Computed values

α-Bi$_{2}$Te$_{3}$, Pb at the Bi position (Pb$_\text{Bi}$), under the most favorable growth conditions for the defect / r2SCAN+rVV10 with HSE06 band edges / defect formation enthalpy with the Fermi energy at midgap: 0.07 eV
tetragonal Ag$_{2}$CdSiTe$_{4}$ (space group I$\bar{4}$2m), Ag monovacancy (V$_\text{Ag}$), under the most favorable growth conditions for the defect / r2SCAN+rVV10 with HSE06 band edges / defect formation enthalpy with the Fermi energy at midgap: -0.08 eV
InS (space group R3m), Br on S's site, site 3a at 0 0 0.29, in the growth that favours it most / r2SCAN+rVV10 with HSE06 band edges / defect formation enthalpy with the Fermi energy at midgap: 0.55 eV
cubic ordered In$_{0.75}$Al$_{0.25}$Sb (space group P$\bar{4}$3m), In monovacancy (V$_\text{In}$), under the most favorable growth conditions for the defect / r2SCAN+rVV10 with HSE06 band edges (remark: further charges may be stable) / defect formation enthalpy with the Fermi energy at midgap: 2.41 eV
IrF3 (space group R-3c), S on F's site, in the growth that favours it most / r2SCAN with HSE06 band edges / defect formation enthalpy with the Fermi energy at midgap: 1.11 eV
foordite Nb$_{2}$O$_{6}$Sn, Sn monovacancy (V$_\text{Sn}$), under the most favorable growth conditions for the defect / r2SCAN with HSE06 band edges / defect formation enthalpy with the Fermi energy at midgap: 1.30 eV
trigonal Cs$_{2}$F$_{6}$Zr (space group P$\bar{3}$m1), F monovacancy (V$_\text{F}$), under the most favorable growth conditions for the defect / r2SCAN with HSE06 band edges / defect formation enthalpy with the Fermi energy at midgap: -1.35 eV
cubic ordered CdTe$_{0.75}$Se$_{0.25}$ (space group P$\bar{4}$3m), F at the Te position (F$_\text{Te}$), under the most favorable growth conditions for the defect / r2SCAN+rVV10 with HSE06 band edges / defect formation enthalpy with the Fermi energy at midgap: 1.12 eV
hexagonal BCa$_{3}$O$_{3}$Sb (space group P6$_{3}$/mmc), N at the O position (N$_\text{O}$), under the most favorable growth conditions for the defect / r2SCAN with HSE06 band edges (remark: further charges may be stable) / defect formation enthalpy with the Fermi energy at midgap: 0.84 eV
trigonal Mg$_{2}$Sb$_{2}$Sr (space group P$\bar{3}$m1), Sr on the Mg site (Sr$_\text{Mg}$), under the most favorable growth conditions for the defect / r2SCAN+rVV10 with HSE06 band edges / defect formation enthalpy with the Fermi energy at midgap: 0.95 eV
corundum-type Ga$_{2}$O$_{3}$, H interstitial (H$_\text{i}$), under the most favorable growth conditions for the defect / r2SCAN with HSE06 band edges / defect formation enthalpy with the Fermi energy at midgap: 0.55 eV
defect chalcopyrite Ga$_{2}$Se$_{4}$Zn, Zn on the Ga site (Zn$_\text{Ga}$), 2b (0 0 0.5), allowed μ$_{i}$ giving the lowest defect E$_{form}$ / r2SCAN with HSE06 band edges (remark: further charges may be stable) / defect formation enthalpy with the Fermi energy at midgap: 0.18 eV
orthorhombic Ag$_{2}$GeS$_{2}$Te (space group Imm2), N at the S position (N$_\text{S}$), under the most favorable growth conditions for the defect / r2SCAN+rVV10 with HSE06 band edges / defect formation enthalpy with the Fermi energy at midgap: 2.95 eV
cubic AlF$_{6}$Y (space group Fm$\bar{3}$m), F monovacancy (V$_\text{F}$), under the most favorable growth conditions for the defect / r2SCAN with HSE06 band edges / defect formation enthalpy with the Fermi energy at midgap: -0.37 eV
tetragonal BeS$_{4}$Zn$_{3}$ (space group I$\bar{4}$2m), Al at the Be position (Al$_\text{Be}$), under the most favorable growth conditions for the defect / r2SCAN with HSE06 band edges (remark: further charges may be stable) / defect formation enthalpy with the Fermi energy at midgap: -0.10 eV
tetragonal AgAlHg$_{2}$Te$_{4}$ (space group I$\bar{4}$2m), Hg on the Ag site (Hg$_\text{Ag}$), under the most favorable growth conditions for the defect / r2SCAN+rVV10 with HSE06 band edges / defect formation enthalpy with the Fermi energy at midgap: 0.00 eV
tetragonal O$_{6}$Sc$_{2}$Sr$_{3}$ (space group I4/mmm), F at the O position (F$_\text{O}$), 8g (0, 0.5, 0.08), in the defect's most favourable growth limit / r2SCAN with HSE06 band edges (remark: further charges may be stable) / defect formation enthalpy with the Fermi energy at midgap: -1.12 eV
CaGa2O4 (space group P21/c), Ga vacancy, site 4e at 0.3 0.1 0.89, in the growth that favours it most / r2SCAN with HSE06 band edges (remark: further charges may be stable) / defect formation enthalpy with the Fermi energy at midgap: 4.38 eV
monoclinic N$_{2}$SiSr (space group P2$_{1}$/c), Al at the Si position (Al$_\text{Si}$), under the most favorable growth conditions for the defect / r2SCAN with HSE06 band edges (remark: further charges may be stable) / defect formation enthalpy with the Fermi energy at midgap: 0.06 eV
RhSbS3 (space group Pnma), interstitial H, in the growth that favours it most / r2SCAN with HSE06 band edges / defect formation enthalpy with the Fermi energy at midgap: 1.09 eV
trigonal BaO$_{3}$Sr$_{2}$ (space group P$\bar{3}$m1), Ba on the Sr site (Ba$_\text{Sr}$), under the most favorable growth conditions for the defect / r2SCAN with HSE06 band edges (remark: further charges may be stable) / defect formation enthalpy with the Fermi energy at midgap: 0.32 eV
orthorhombic CaMgSi (space group Pnma), Si monovacancy (V$_\text{Si}$), under the most favorable growth conditions for the defect / r2SCAN with HSE06 band edges (remark: further charges may be stable) / defect formation enthalpy with the Fermi energy at midgap: 1.40 eV
orthorhombic O$_{2}$Zr (space group Pca2$_{1}$), Cl interstitial (Cl$_\text{i}$), under the most favorable growth conditions for the defect / r2SCAN with HSE06 band edges (remark: further charges may be stable) / defect formation enthalpy with the Fermi energy at midgap: 4.94 eV
cubic BiIrS (space group P2$_{1}$3), Br at the S position (Br$_\text{S}$), under the most favorable growth conditions for the defect / r2SCAN with HSE06 band edges (remark: further charges may be stable) / defect formation enthalpy with the Fermi energy at midgap: 1.48 eV
orthorhombic perovskite CaS$_{3}$Zr, Ca on the Zr site (Ca$_\text{Zr}$), under the most favorable growth conditions for the defect / r2SCAN with HSE06 band edges (remark: further charges may be stable) / defect formation enthalpy with the Fermi energy at midgap: 1.52 eV
monoclinic LaMgO$_{6}$SrTa (space group Pc), O monovacancy (V$_\text{O}$), Wyckoff 2a (0.0, 0.48, 0.79), at the chemical potential limit that most favors the defect / r2SCAN with HSE06 band edges / defect formation enthalpy with the Fermi energy at midgap: -0.43 eV
orthorhombic O$_{6}$WY$_{2}$ (space group P2$_{1}$2$_{1}$2$_{1}$), H interstitial (H$_\text{i}$), under the most favorable growth conditions for the defect / r2SCAN with HSE06 band edges / defect formation enthalpy with the Fermi energy at midgap: -0.01 eV
Zn5SeS4 (space group I-4m2), Al on Zn's site, site 4e at 0 0 0.4, in the growth that favours it most / r2SCAN with HSE06 band edges / defect formation enthalpy with the Fermi energy at midgap: -0.27 eV
xenotime-type O$_{4}$PSc, Sc self-interstitial (Sc$_\text{i}$), under the most favorable growth conditions for the defect / r2SCAN with HSE06 band edges / defect formation enthalpy with the Fermi energy at midgap: 4.44 eV
orthorhombic O$_{4}$ScV (space group Cmcm), N at the O position (N$_\text{O}$), 8g (0.24, 0.98, 0.25), in the defect's most favourable growth limit / r2SCAN with HSE06 band edges / defect formation enthalpy with the Fermi energy at midgap: 3.68 eV
3R beta-CCuNS, As at the S position (As$_\text{S}$), assuming phase equilibrium with the bulk decomposition products / r2SCAN with HSE06 band edges / defect formation enthalpy with the Fermi energy at midgap: 0.87 eV
trigonal ordered In$_{0.25}$Ga$_{0.75}$N (space group P3m1), In on the Ga site (In$_\text{Ga}$), 1b: 1/3, 2/3, 0.74, μ$_{i}$ fixed by equilibrium with the host's decomposition phases / r2SCAN with HSE06 band edges / defect formation enthalpy with the Fermi energy at midgap: 0.10 eV